1. La4PtN2 (Cmcm): r2SCAN net moment 0.06 μB/atom
2. CdZn4Se5 (R3m): r2SCAN shifted to the HSE06 gap refractive index at 589 nm (across c) 2.70, refractive index at 589 nm (along c) 2.75
3. monoclinic LuICl2 (No. 12): r2SCAN+rVV10 volume 32.6 Å³/atom
4. monoclinic In2PdBa2 (No. 12): r2SCAN interband ε2 (0.5 eV) 54, interband ε2 (0.75 eV) 39, interband ε2 (1 eV) 23, interband ε2 (1.25 eV) 20, interband ε2 (1.5 eV) 17, interband ε2 (2 eV) 11